Computed values

According to DFT (r2SCAN), MgSi2B12 [Pnma] (at 300 K) has a phonon thermal conductivity of 22 W/m-K, a lattice thermal conductivity without isotope scattering of 23 W/m-K, a lattice thermal conductivity κL for 100 nm grains of 9.4 W/m-K, a thermal diffusivity due to phonons of 9.7 mm²/s, an isochoric volumetric heat capacity of 2.27 MJ/(m³ K) and a Cv-weighted anharmonic phonon linewidth as % of frequency of 0.70.
At the DFT (r2SCAN) level, ClO3ScSr2 [P4/nmm] shows a formation energy from the elements of -3.33 eV per atom.
At the r2SCAN + spin-orbit coupling level, Bi2SSe2 [R3m] (remark: The undoped crystal's own electrons and holes change the coefficient by 10 μV/K or more up to 10¹⁸ per cm³ at 300 K, up to 10¹⁹ at 600 K and up to 10²⁰ at 900 K, and the second set's often at heavier doping and lower temperature too. Those values, of which some even have their sign reversed, hang on the gap, and on giving electrons and holes the same relaxation time. r2SCAN usually makes a gap too narrow. HSE06 gives these bands a gap of 0.38 eV) shows an intrinsic carrier concentration ni at T = 300 K of 5.8e+16 cm^-3, an intrinsic carrier concentration ni at T = 600 K of 2.4e+18 cm^-3 and an intrinsic carrier concentration ni at T = 900 K of 1.3e+19 cm^-3.
According to DFT (r2SCAN), AgB3BaS6 [Cc] (remark: signs depend on the cell's orientation) has a second-order NLO tensor element d11 of -15.4 pm/V, a second-order NLO tensor element d12 of 7.27 pm/V, a second-order NLO tensor element d13 of -2.81 pm/V, a second-order NLO tensor element d31 of -2.20 pm/V, a second-order NLO tensor element d32 of -1.47 pm/V and a second-order NLO tensor element d33 of 1.30 pm/V.
According to DFT (r2SCAN), Cu6Sn5 [C2/c] has an rms displacement u_rms of Cu along [100] at T = 298 K of 0.092 Å, a u_rms(Cu) along b at 298 K of 0.102 Å, an rms vibrational amplitude of copper in the c direction at 298 K of 0.104 Å, an rms displacement u_rms of Sn along [100] at T = 298 K of 0.097 Å, a u_rms(Sn) along b at 298 K of 0.092 Å and an rms vibrational amplitude of tin in the c direction at 298 K of 0.095 Å.
According to r2SCAN and r2SCAN+rVV10, PtOF2 [Pca21] (remark: signs depend on the cell's orientation) has a r13 of 3.17 pm/V, a r51 of 2.19 pm/V, a r23 of -1.61 pm/V, a r33 of 1.04 pm/V and a r42 of -0.92 pm/V.
At the r2SCAN + spin-orbit coupling level, valence-band holes in AgErSn [P63mc] (remark: The undoped crystal's own electrons and holes change the coefficient by 10 μV/K or more up to 10²⁰ per cm³ at 300 K, up to 10²⁰ at 600 K and up to 10²¹ at 900 K, and the second set's often at heavier doping and lower temperature too. Those values, of which some even have their sign reversed, hang on the overlap, and on giving electrons and holes the same relaxation time. r2SCAN can close a real gap. In the DFT code and without spin-orbit coupling, HSE06 gives these bands no gap) shows a Seebeck coefficient (1e+18 cm⁻³ doping, 600 K) of -25 μV/K, a Seebeck coefficient (1e+19 cm⁻³ doping, 600 K) of -25 μV/K, a Seebeck coefficient (1e+20 cm⁻³ doping, 600 K) of -25 μV/K and a Seebeck coefficient (1e+21 cm⁻³ doping, 600 K) of 11 μV/K.
At the r2SCAN+rVV10 level, CrSe4Te2W2 [Pc] (temperature: 300 K) shows a phonon frequency below which 50% of the heat is carried of 63 1/cm and a phonon frequency below which 90% of the heat is carried of 103 1/cm.
According to DFT (r2SCAN), BiCu2F8Na [I422] (remark: without LO-TO splitting) has a top zone-centre optical mode of 505 1/cm.
According to DFT (r2SCAN), OTi3 [P312] (temperature: 600 K) has a median free path ℓ of the phonons that carry heat of 23 nm, a median speed of heat-carrying phonons of 4.0 km s⁻¹ and a thermal-conductivity-weighted median phonon lifetime of 5.3 ps.
According to HSE06 + spin-orbit coupling, valence-band holes in AsBi3O7 [R3m] has a peak thermoelectric power factor per relaxation time at 300 K of 22 ×10¹⁰ W/(m K² s), a peak thermoelectric power factor per relaxation time at 600 K of 38 ×10¹⁰ W/(m K² s) and a peak thermoelectric power factor per relaxation time at 900 K of 47 ×10¹⁰ W/(m K² s).
At the DFT (r2SCAN) level, FeSi-type cobalt monosilicide shows a Co RMS displacement per axis at 0 K of 0.036 Å and a Si RMS displacement per axis at 0 K of 0.044 Å.